First-principles data

According to DFT-PBEsol, a (11-20)-oriented Cu2YAs2 surface (P-3m1) (film 8.1 angstroms in thickness) has a DOS near EF (about ±0.2 eV) of 0.482 states/eV per atom.